Simulation summary

- SiSeS [I4₁/a, #88]: r²SCAN calculated density 1.87 g/cm3, cohesion energy 4.00 eV per atom [expt.: SiSeS (phase not stated): density 2.63 g/cm³ (orthorhombic, shock-synthesised)]